DFT results

At the HSE06 on r2SCAN geometries level, a Zn atom (bonded to 4 O; to 5 O without the defect; 2.39 Å from the defect) at an O vacancy with one H 2.2 Å away (charge -1; as H on metal; the missing O was bonded to 2 Ga and 1 Zn; the metals nearest to the vacant site are Ga at 1.4 Å, Ga at 1.6 Å, Zn at 2.4 Å, Ga at 2.7 Å and Zn at 3.1 Å) in amorphous Ga-Zn oxide (Ga:Zn = 5:1) (remark: such values missed their lab check; a learned potential made the glass; metals trap two of the electrons) shows a ⁶⁷Zn quadrupole coupling constant (C_Q) of 30.8 MHz.